Task: estimate the ωB97M-V//r2SCAN+rVV10 result for the reaction [C8H17S]* + Hf(NMe2)4 → NMe2* + [C8H17S]Hf(NMe2)3 (Hf(NMe2)4 = tetrakis(dimethylamido)hafnium) at a full inhibitor layer of 1-octanethiol (bound by OctSH + OH* → C8H17S* + H2O; 4.2 per nm²) on a-HfO2 with an OH site density of 6.7 sites/nm² (1.19 nm² cell) (remark: not checked against measurements; one patch of a glass that a learned potential made).
Answer: reaction energy to the adsorbed products, relative to the separated reactants 1.68 eV